When the clean InP(110) surface with an adsorbed Mn_3 cluster (most stable configuration found, no reaction with the surface) is calculated with rev-vdW-DF2 (remark: the same calculation in r2SCAN+rVV10 missed its lab check; an atom lies within the surface; rests on an intact structure that is metastable against reacting with the surface; the flat form isn't level), the binding energy per atom relative to free atoms (positive = bound) is 2.93 eV.
We ran binary-encounter-Bethe (BEB) theory on G0W0 levels//ωB97X-D3(BJ) on gaseous OsI (name: osmium monoiodide) (remark: not checked against measurements) and found that its maximum total ionisation cross section by electron impact is 13.4 Å² and its electron energy at which the ionization cross section peaks is 56 eV.
When Mo on the Al site at the Σ3 (111)[1-10] symmetric tilt grain boundary of CsCl-type RuAl (6.49 solute atoms/nm²) is calculated with LAK + Landauer transport (remark: the same calculation in r2SCAN missed its lab check on pure metals' clean boundaries; the solute hardly binds there; the solute's site lies off the boundary plane; may not be converged), the segregation-induced change in GB specific resistance is 1.4 fΩ m², the AR is 2.93 fΩ m², the ⟨R⟩, average electron reflection probability is 80.3 % and the areal Landauer conductance is 0.2738 ×10¹⁵ S/m².
When the gas-phase ligand exchange RuH2F3 + SiH4 → RuH3F2 + SiH3F is calculated with r2SCAN-D4//ωB97X-D3(BJ) (remark: not checked against measurements; a species has a lower, rearranged form; a species is a high-lying doublet, not what would really form), the heat of reaction ΔH at 298 K is -221.8 kJ/mol.
We ran DD-r2SCAN + one-dimensional multiphonon theory with HSE06 coupling on Ge-site Y (Y(Ge)) in argutite (germanium dioxide) (spin-polarized, total moment 1 μB at charge state 0 and 0 μB at charge state -1) (remark: the carrier changes its orbital on the way; from an extrapolated curve; near or past the s-wave limit, so it only shows fast capture; such values missed their lab check badly, and real capture can be far faster) and found that its hole trapping cross-section at 300 K, direct multiphonon mechanism, trap charge -1 before capture is 1.2e-12 cm².
We ran HSE06 on r2SCAN geometries on a Ga atom (bonded to 4 O at 1.81 to 1.89 Å) (the higher in coupling of 2 such) in amorphous indium gallium zinc oxide with an atomic ratio of In:Ga:Zn = 5:1:3 (melt-quench model no. 5, without defects) (remark: such values missed their lab check; a learned potential made the glass) and found that its NQCC C_Q for Ga-71 is -10.2 MHz.
When the gas-phase ion-pair formation e⁻ + MnCp(CO)(PF3) → MnCp(PF3)⁻ + CO⁺ + e⁻ is calculated with PBE0-D3(BJ)//ωB97X-D3(BJ) (remark: not checked against measurements; a ground state's spin is unsure), the thermochemical reaction threshold ΔE(0 K) is 14.24 eV.
When a shorted capacitor of polar (Pca21) ZrO2 (001) between W(110) electrodes (8 cation planes thick, bcc W strained to fit the film, abrupt single-domain model, polarization counted from cubic fluorite, with 1/2 N added for each outermost cation at its top interface) is calculated with PBEsol with a finer k-mesh on r2SCAN+rVV10 geometries (remark: not checked against measurements), the Eup − E_down per unit area is 0.05 J/m2.